{"compound": "wurtzite AlN with Mg on 4.17% of the cation sites and Ge on 4.17% of the cation sites", "system": "stress-free, one quasi-random Al44Mg2Ge2N48 cell, lowest unconstrained path found for polarization reversal in 48 formula units", "method": "HSE06 on r²SCAN+rVV10 geometries", "calculated band-gap energy (at the transition state) [eV]": 4.8}
{"compound": "monoclinic Hf0.25Zr0.75O2, space group P21/c, doped with gallium (12.5% of cation sites) and containing 3.12% compensating oxygen vacancies", "system": "stress-free, one quasi-random Zr21Hf7Ga4O62 cell", "method": "HSE06 hybrid DFT", "remark": "not checked against measurements", "calculated band-gap energy (counting any defect levels) [eV]": 5.4}
{"compound": "Be-substituted wurtzite Zn0.67Mg0.33O (4.17% cation-site substitution)", "system": "stress-free, one quasi-random Zn30Mg16Be2O48 cell", "method": "HSE06 hybrid DFT", "remark": "this method missed its lab check", "calculated band-gap energy (counting any defect levels) [eV]": 3.4}
{"compound": "perovskite SrHfO3 with 2 Bi substituting for Sr and 1 Sr vacancy per 8 formula units", "system": "lowest arrangement found, stress-free, space group Pm", "method": "DD-PBE0 on r²SCAN+rVV10 geometries", "remark": "not checked against measurements", "calculated band-gap energy [eV]": 5.3}
{"compound": "zinc blende AlN with Li on 12.5% of the cation sites and P on 12.5% of the cation sites", "system": "stress-free, one quasi-random Al36Li6P6N48 cell", "method": "GGA-PBEsol", "remark": "the same calculation in HSE06 missed its lab check", "calculated band-gap energy (counting any defect levels) [eV]": 1.1}
{"compound": "monoclinic ZrO2, space group P21/c, doped with praseodymium (6.25% of cation sites) and containing 1.56% compensating oxygen vacancies", "system": "stress-free, one quasi-random Zr30Pr2O63 cell", "method": "HSE06 on r²SCAN+rVV10 geometries", "remark": "not checked against measurements; 4f levels left out", "calculated band-gap energy (counting any defect levels) [eV]": 5.0}
{"compound": "HfO2 in the orthorhombic Pbcn structure with 3.12% Ca and 6.25% Ta substitution on the cation sublattice", "system": "stress-free, one quasi-random Hf29Ta2CaO64 cell", "method": "HSE06 on r²SCAN+rVV10 geometries", "remark": "not checked against measurements", "calculated band-gap energy (counting any defect levels) [eV]": 5.9}
{"compound": "perovskite CaTiO3 with 1 Mg and 1 W both substituting for Ti per 8 formula units", "system": "lowest arrangement found, stress-free, space group P1", "method": "HSE06 on r²SCAN+rVV10 geometries", "remark": "not checked against measurements", "calculated band-gap energy [eV]": 3.4}
{"compound": "wurtzite Zn0.67Mg0.33O with Se on 2.08% of the anion sites", "system": "stress-free, one quasi-random Zn32Mg16O47Se cell, lowest unconstrained path found for polarization reversal in 48 formula units", "method": "HSE06 on r²SCAN+rVV10 geometries", "calculated band-gap energy (at the transition state) [eV]": 2.9}
{"compound": "monoclinic Hf0.25Zr0.75O2, space group P21/c, doped with lanthanum (6.25% of cation sites) and containing 1.56% compensating oxygen vacancies", "system": "stress-free, one quasi-random Zr23Hf7La2O63 cell", "method": "HSE06 hybrid DFT", "remark": "not checked against measurements", "calculated band-gap energy (counting any defect levels) [eV]": 5.0}
{"compound": "t-phase HfO2 (P42/nmc) with 6.25% Li (cation-site basis) and 4.69% compensating O vacancies (O-site basis)", "system": "stress-free, one quasi-random Hf30Li2O61 cell", "method": "GGA-PBEsol", "remark": "not checked against measurements; the tetragonal cell is distorted, and is tetragonal only on average", "calculated band-gap energy (counting any defect levels) [eV]": 4.1}
{"compound": "rocksalt-structured AlN with 25% of its cation sites taken by Be and 25% by Sn", "system": "stress-free, one quasi-random Al24Be12Sn12N48 cell", "method": "r2SCAN meta-GGA", "remark": "the same calculation in HSE06 missed its lab check", "calculated band-gap energy (counting any defect levels) [eV]": 2.9}
{"compound": "antipolar orthorhombic (Pbca) ZrO2 with Be on 3.12% of the cation sites and compensating vacancies on 1.56% of the O sites", "system": "clamped to the polar phase's (001) plane at 0% biaxial strain, in its own lowest orientation, one quasi-random Zr31BeO63 cell", "method": "r2SCAN meta-GGA", "remark": "not checked against measurements", "calculated band-gap energy (counting any defect levels) [eV]": 4.2}
{"compound": "polar orthorhombic (Pca21) HfO2 with Sr on 3.12% of the cation sites, compensating vacancies on 1.56% of the O sites and uncompensated vacancies on 3.12% of the O sites", "system": "stress-free, one quasi-random Hf31SrO61 cell, uniform polarization reversal with oxygen crossing the cation planes, through Pbcm", "method": "HSE06 on r²SCAN+rVV10 geometries", "calculated band-gap energy (at the transition state) [eV]": 2.2}
{"compound": "tetragonal (P42/nmc) ZrO2 with La on 3.12% of the cation sites and Cl on 1.56% of the anion sites", "system": "stress-free, one quasi-random Zr31LaO63Cl cell", "method": "HSE06 on r²SCAN+rVV10 geometries", "remark": "not checked against measurements", "calculated band-gap energy (counting any defect levels) [eV]": 5.7}
{"compound": "Be+Si co-substituted GaN in the zinc blende structure (cation site fractions: Be 12.5%, Si 12.5%)", "system": "stress-free, one quasi-random Ga36Be6Si6N48 cell", "method": "r²SCAN+rVV10", "remark": "the same calculation in HSE06 missed its lab check", "calculated band-gap energy (counting any defect levels) [eV]": 2.7}